{"formula": "Ru2CoSi6", "sg": "Immm, #71", "xc": "DFT-PBE", "lowest zone-centre optic mode frequency (negative when imaginary) [cm-1]": 153.9}
{"formula": "HfVAsP", "sg": "Imm2", "xc": "PET-OMat-S (machine-learned potential)", "lowest zone-centre optic mode frequency (negative when imaginary) [cm-1]": 136.6}
{"formula": "Nb3N2", "sg": "R-3m, #166", "xc": "PET-MAD-S 1.6 (machine-learned potential)", "lowest zone-centre optic mode frequency (negative when imaginary) [cm-1]": 62.10}
{"formula": "Mo2K3OBr10", "sg": "I4/mmm, #139", "xc": "MACE-MPA-0 (machine-learned potential)", "lowest zone-centre optic mode frequency (negative when imaginary) [cm-1]": -324.7}
{"formula": "ordered In0.625Ga0.125Al0.25As0.75Sb0.25", "sg": "Pm, #6", "xc": "PET-MAD-S 1.6 (machine-learned potential)", "lowest zone-centre optic mode frequency (negative when imaginary) [cm-1]": 32.10}
{"formula": "TiSi", "sg": "Cmmm", "xc": "PET-OMat-S (machine-learned potential)", "lowest zone-centre optic mode frequency (negative when imaginary) [cm-1]": 143.6}
{"formula": "rhombohedral Sb", "xc": "DFT-PBE", "lowest zone-centre optic mode frequency (negative when imaginary) [cm-1]": 102.6}
{"formula": "ordered Sn0.5Ge0.5O", "sg": "P4/nmm, #129", "case": "+3% biaxial strain in the (001) plane", "xc": "r2SCAN+rVV10", "lowest zone-centre optic mode frequency (negative when imaginary) [cm-1]": -129.1}
{"formula": "ordered Sn0.2Si0.3Ge0.5", "sg": "I-4m2, #119", "xc": "vdW-DF", "lowest zone-centre optic mode frequency (negative when imaginary) [cm-1]": 47.55}
{"formula": "FeNiRbAs2", "sg": "I-4m2, #119", "xc": "PET-OMat-S (machine-learned potential)", "lowest zone-centre optic mode frequency (negative when imaginary) [cm-1]": 74.79}
{"formula": "CuInSe2", "sg": "P-4m2", "case": "+2% biaxial strain in the (001) plane", "xc": "PET-OMat-S (machine-learned potential)", "lowest zone-centre optic mode frequency (negative when imaginary) [cm-1]": 50.75}
{"formula": "NbHfSn2O6", "sg": "P4/mmm, #123", "xc": "DFT-PBEsol", "lowest zone-centre optic mode frequency (negative when imaginary) [cm-1]": -131.6}